Computed values

Task: estimate the r²SCAN+rVV10 with HSE06 band edges result for a CoGa$_3$(100) (P4$_2$/mnm)/AlAs(100) (F-43m) Schottky contact (remark: this method failed a lab check: a barrier's change between two metals on one substrate).
Answer: Schottky barrier height for electrons 0.90 eV and Schottky barrier height for holes 1.07 eV

Task: estimate the r2SCAN result for a C$_{49}$-TiSi$_2$/Si(111) stack, with Sb segregated at the interface.
Answer: γ$_{int}$ 1.40 J/m²

Task: estimate the r²SCAN with hybrid band edges result for the B$_{0.6}$Si$_{0.4}$O$_{1.24}$N$_{0.31}$/4H-SiC interface (remark: a learned potential made the glass).
Answer: hole barrier height 1.829 eV

Task: estimate the r²SCAN+rVV10 result for HfSi$_2$(101) covered by Al(001).
Answer: work of interfacial separation per unit area 2.07 J/m², interfacial work of adhesion (bounded above by 2γ of the metal) 2.07 J/m², contact angle θ 43 degrees and interfacial separation 1.75 Å

Q: What does a dielectric-dependent hybrid + spin-orbit coupling give for PbZrO3/KTa0.75Nb0.25O3 on BiScO3(001) (remark: this method failed a lab check: barrier for electrons)?
A: The conduction-band edge of KTa$_{0.75}$Nb$_{0.25}$O$_3$ above that of PbZrO$_3$ is -0.812 eV.

Task: estimate the r²SCAN+rVV10 result for Cr(110) on Nb-ended NbB2(0001) (aluminium diboride structure).
Answer: interfacial separation 2.37 Å

Q: What does r²SCAN+rVV10 with HSE06 band edges give for a HfN(100) (Fm-3m)/GaSe(0001) (P-6m2) Schottky contact (remark: this method failed a lab check: a barrier's change between two metals on one substrate)?
A: The Schottky barrier height for electrons is 0.58 eV and the Schottky barrier height for holes is 1.20 eV.

Q: What does r²SCAN with HSE06 band edges give for a PtSn/ZnO(000-1) stack (remark: this method failed its lab check)?
A: The Schottky barrier height for electrons is 0.55 eV and the Schottky barrier height for holes is 1.95 eV.

Q: What does r2SCAN give for W$_3$Ir deposited on Al$_2$O$_3$ (remark: a learned potential made the glass)?
A: The vacuum work function of the separated metal slab is 4.507 eV and the unrelaxed W$_{ad}$ is 2.546 J/m².

Task: estimate the r²SCAN+rVV10 with HSE06 band edges result for P63/mmc La(0001) on I-42d AgGaTe2(101) (remark: this method failed a lab check: a barrier's change between two metals on one substrate).
Answer: Schottky barrier height for electrons 0.15 eV and Schottky barrier height for holes 0.91 eV

Task: estimate the r2SCAN result for a LaZn$_4$/6H-SiC(000-1) stack.
Answer: γ$_{int}$ 1.63 J/m²

Task: estimate the HSE06 + spin-orbit coupling result for a CdSe$_{1-x}$Te$_x$ (x = 0.75)/InAs$_{1-x}$Sb$_x$ (x = 0.8125) heterostructure on CdSe$_{0.25}$Te$_{0.75}$(110) (remark: a layer has next to no gap).
Answer: valence-band edge of CdSe$_{0.25}$Te$_{0.75}$ above that of InAs$_{0.1875}$Sb$_{0.8125}$ -0.762 eV, computed E$_g$(CdSe$_{0.25}$Te$_{0.75}$) 1.146 eV and computed E$_g$(InAs$_{0.1875}$Sb$_{0.8125}$) -0.012 eV